Computed values

formula; symmetry; method; result
ZrNbC2; R-3m, No. 166; r²SCAN; "reflectance at 450 nm 40 %; reflectance at 550 nm 31 %; reflectance at 633 nm 28 %; reflectance at 650 nm 28 %"
YNi9Si3; C2/m, No. 12; r²SCAN; "elastic modulus c11 328 GPa; elastic modulus c12 119 GPa; elastic modulus c13 127 GPa; elastic modulus c22 314 GPa; elastic modulus c23 147 GPa; elastic modulus c33 337 GPa"
Sr2Ni12Ge7; P-6, No. 174; r²SCAN; "Ni 3d PDOS per atom integrated over occupied states 8.9; normalized first moment of the occupied Ni 3d projected density of states about E_F -1.99 eV; Ge 4s PDOS per atom integrated over occupied states 1.5; normalized first moment of the occupied Ge 4s projected density of states about E_F -9.35 eV; Ge 4p PDOS per atom integrated over occupied states 3.2; normalized first moment of the occupied Ge 4p projected density of states about E_F -3.80 eV"
CaZr2Pt2; I4/mmm; r²SCAN; "reflectance at 450 nm 44 %; reflectance at 550 nm 44 %; reflectance at 633 nm 40 %; reflectance at 650 nm 42 %"
HfCr3Ge2; P6_3/mmc, No. 194; r²SCAN; total spin magnetic moment with spin-orbit coupling 2.01 μB per formula unit
Ca2NiSi2; C2/m; r²SCAN; "ε_2^inter(0.5 eV) 27; ε_2^inter(0.75 eV) 18; ε_2^inter(1 eV) 18; ε_2^inter(1.25 eV) 15; ε_2^inter(1.5 eV) 12; ε_2^inter(2 eV) 15"
Ca3Pd; Cmcm, No. 63; r²SCAN; "shear modulus 13.3 GPa; E-modulus 34.2 GPa; Poisson's ratio 0.28; calculated density 2.97 g cm⁻³; bulk modulus 25.5 GPa; elastic anisotropy (universal index) 0.42"
Rb4Ag3F10; I4/mmm, No. 139; r²SCAN; "Bader partial charge averaged over Rb sites 0.91 e; Bader partial charge averaged over Ag sites 1.21 e; Bader partial charge averaged over F sites -0.73 e"